Simulation summary

r²SCAN+rVV10 gives CuAlP<sub>2</sub>Se<sub>6</sub> monolayer, CuInP<sub>2</sub>S<sub>6</sub> structure type (in a form with the mobile ion in the middle plane, moved towards the other metal, on the polar form's lattice) (remark: not checked against measurements) an energy relative to the polar form of 59.07 meV per 10-atom cell. r2SCAN meta-GGA predicts that CuYP<sub>2</sub>Se<sub>6</sub> monolayer, CuInP<sub>2</sub>S<sub>6</sub> structure type (in a form with the mobile ion in the middle plane, moved towards the phosphorus, on the polar form's lattice) (remark: not checked against measurements) has an energy relative to the polar form of 53.83 meV per 10-atom cell.